Compound	Space group	Case	Functional	Remark	Theoretical minimum direct band gap [eV]	lab value
LuScSi2O7	C2, No. 5	-	HSE06	-	6.686	-
ordered PbHf0.5Ti0.5O3	Pmm2, No. 25	+1.6% equibiaxial strain in (001), other strain components zero	PBE+U	-	2.760	-
LaBiAl2O6 (lanthanum bismuth aluminum oxide)	R32, No. 155	-	PBE+D3	-	2.870	-
moissanite-6H (SiC)	-	+1.6% biaxial strain parallel to (0001)	GW (G0W0@PBE)	-	4.035	unstrained SiC (3C, F-43m): smallest direct gap 6.0 eV (298 K)
ordered MgS0.5Se0.5	P3m1, No. 156	-	HSE06	-	3.758	-
NiSi3P4	I-42m, No. 121	uniaxial strain ∥ [110]: +1.5%	LDA	-	0.374	-
ordered PbZr0.5Ti0.5O3	P4mm, No. 99	-1% biaxial strain parallel to (001)	HSE06	-	3.927	-
K4Li2AsP	Amm2	-1.5% biaxial strain in the (001) plane	HSE06@PBE	-	1.694	-
Ba2ScNbO6 (barium scandium niobium oxide)	Fm-3m, No. 225	with the lattice vectors of Ba2YNbO6	BLYP	-	2.400	-
BiSbCl3I3	P3	-	GW (G0W0@PBE)	-	3.164	-
ordered Cs0.5K0.5Cl	R-3m, No. 166	under 4 GPa	GW (G0W0@PBEsol)	-	8.012	-
ZnIn2S4 (zinc indium sulfide)	-	free-standing 2D crystal	r²SCAN	doubtful: the gap is so narrow that the bands may be crossed or inverted	0.028	-
ordered AlP0.5As0.5	R3m, No. 160	-	r²SCAN	-	2.624	-
CsKSnCl6 (cesium potassium tin chloride)	F-43m, No. 216	ε = -2.4% along [001], all other strain components zero	PBE	-	2.426	-
hexagonal YAlO3	P63/mmc	-	PBE0@PBE	-	6.477	-
rock salt SnTe	-	-	HSE06	-	0.195	band gap 0.3 eV (NaCl type)